At the revPBE level, the neutral oxygen self-interstitial (Oᵢ) in Sr₃CuFe₂O₆ [P4/mmm] (pure-element reservoirs, 48-atom supercell) (remark: doubtful: it includes the strain energy of another functional's geometry) shows an E_f of -2.45 eV.
According to DFT (PBEsol), a neutral nickel-site vacancy (V_Ni) in CoNiSi₄ [R3̄m] (pure-element reservoirs, 24-atom supercell) has an E_f of 2.84 eV.
At the PET-OMat-S (machine-learned potential) level, a neutral cobalt-site vacancy (V_Co) in cattierite (CoS₂) (24-atom supercell, Co-rich conditions) shows an E_f of 0.72 eV.
According to LAK, a neutral lead-site vacancy (V_Pb) (next to 5 S and 1 Se) in ordered PbSnS₁.₅Se₀.₅ [P1] (pure-element reservoirs, 32-atom supercell) (remark: doubtful: it includes the strain energy of another functional's geometry) has an E_f of 0.74 eV.